gallium aluminum nitride Ga2AlN3 (P3m1) by PET-MAD-S 1.6 (machine-learned potential) → mean lattice thermal conductivity at 300 K 138.3 W/(m K), lattice thermal conductivity across the c axis at 300 K 153.8 W/(m K), lattice thermal conductivity along the c axis at 300 K 107.4 W/(m K), mean lattice thermal conductivity at 300 K with a single isotope of each element 155.1 W/(m K)
intermetallic Nb3V2Cr (Cmmm), biaxial ε∥ = +2.4%, (001) plane by hybrid DFT (HSE06) → density of states within about 0.2 eV of the Fermi level 0.855 states/eV per atom, energy relative to the unstrained cell 14.42 meV/atom, mean in-plane stress, positive in tension 6.558 GPa
Na2Tl2Se5S (Cm) by DFT (PBEsol) (remark: doubtful) → mean electronic relative permittivity 12.93, long-wavelength refractive index (mean over directions) 3.596
BaIrNiZn (R3m) by MACE-MPA-0 (machine-learned potential) (remark: without LO-TO splitting) → top optical phonon 208 cm⁻¹
zinc-blende beryllium telluride, uniaxially strained by -0.75% along [110] by GFN1-xTB (tight binding) → energy relative to the unstrained cell 0.559 meV/atom, uniaxial stress, positive in tension -1.143 GPa
potassium rubidium scandium iodide K2RbScI6 (R3) by r2SCAN0 → calculated smallest direct gap 4.833 eV
intermetallic Ta3In (Pm-3n) by PET-OMat-S (machine-learned potential) → energy of formation 0.12 eV per atom
KLaTi2O6 (P4/mmm) by DFT-LDA (remark: doubtful: it includes the strain energy of another functional's geometry) → energy of formation -3.43 eV per atom
Sn5Ge4Pb3 (Cm) by hybrid DFT (HSE06) → volume 32.2 Å³ per atom
AgY2AsTe2 (I-4m2) by DFT (r2SCAN) → volume 35.8 Å³ per atom
Rb4H4TeSSe2 (Cm), on the lattice of Cs4H4TeSSe2 by DFT (PBEsol) → calculated band gap 2.38 eV
intermetallic MnCoPtNi (Pmmm), biaxial ε∥ = -1.5%, (001) plane by DFT (r2SCAN) → density of states within about 0.2 eV of the Fermi level 0.534 states/eV per atom, mean Fermi velocity 5.132 10⁵ m/s, spin polarisation near the Fermi level -33.07 %, largest spin moment on one atom 3.804 μB, energy relative to the unstrained cell 3.992 meV/atom, mean in-plane stress, positive in tension -3.401 GPa